Calculated properties

| crystal | system | method | remark | result |
|---|---|---|---|---|
| otherwise H-covered Si(001)-2×1 | reaction Cl* + H* → HCl(g) (recombinative desorption) with one atom from each of two neighbouring top atoms that aren't dimerised (GeH-Cl and GeH-H), 2.36 nm² cell | transition-state theory on r2SCAN+rVV10 | this method missed its lab check on barriers; a higher saddle may lie on the way; a lower path may exist; the surface rearranged as it relaxed | base-10 logarithm of the barrier-crossing rate constant in s⁻¹ at 400 °C 0.7; base-10 logarithm of the barrier-crossing rate constant in s⁻¹ at 600 °C 3.5; base-10 logarithm of the barrier-crossing rate constant in s⁻¹ at 800 °C 5.3; base-10 logarithm of the barrier-crossing rate constant in s⁻¹ at 1000 °C 6.5 |
| clean Si(001)-(2×1) under +3.0% biaxial strain | reaction Ge (adatom) + Si (top layer) → Ge (top layer) + Si (adatom) (an adatom's exchange into the top layer), 2.51 nm² supercell | transition-state theory on RPBE//r2SCAN+rVV10 | not checked against measurements; a bare dimer is flat rather than buckled in some state; on this stretched face a flat dimer may be lower | log₁₀ of the first-order rate constant for crossing the barrier from the start of the path, in s⁻¹, at 400 °C 2.7; log₁₀ of the first-order rate constant for crossing the barrier from the start of the path, in s⁻¹, at 600 °C 5.1; log₁₀ of the first-order rate constant for crossing the barrier from the start of the path, in s⁻¹, at 800 °C 6.6; log₁₀ of the first-order rate constant for crossing the barrier from the start of the path, in s⁻¹, at 1000 °C 7.6 |
| amorphous SiO2 with 4.1 OH per nm² | etch step (*O)SiF3 + HF(g) + H2O(g) → *OH + H2O(g) + SiF4(g) (HF breaking the last Si-O back bond, with H2O as the proton's relay; once the site has reacted with 2 HF), at a site where one Si atom starts bonded to F at 1.57, F at 1.57, F at 1.57, O at 1.59 Å, 1.45 nm² cell | transition-state theory on HSE06-D3(BJ)//r2SCAN+rVV10 | r2SCAN+rVV10 missed its lab check on barriers; one patch of a glass that a learned potential made; one site of one small amorphous model; the products lie above the transition state; the surface is metastable, as it has a lower form | common logarithm of the elementary-step rate constant in s⁻¹ at 25 °C, referenced to the adsorbed state 2.3; common logarithm of the elementary-step rate constant in s⁻¹ at 250 °C, referenced to the adsorbed state 6.8; common logarithm of the elementary-step rate constant in s⁻¹ at 600 °C, referenced to the adsorbed state 9.3 |
| hydroxylated hexagonal La2O3(0001) surface with 10.0 OH/nm² | reaction O-H* + AlCl3 → O-AlCl2* + HCl (first ligand exchange), 1.20 nm² supercell | transition-state theory on RPBE//r2SCAN+rVV10 | r2SCAN+rVV10 missed its lab check on barriers; the products lie above the transition state; the saddle may be that of another motion | common logarithm of the rate constant in s⁻¹ for going from an intermediate over the barrier at 100 °C -1.1; common logarithm of the rate constant in s⁻¹ for going from an intermediate over the barrier at 200 °C 2.1; common logarithm of the rate constant in s⁻¹ for going from an intermediate over the barrier at 300 °C 4.1; common logarithm of the rate constant in s⁻¹ for going from an intermediate over the barrier at 400 °C 5.6 |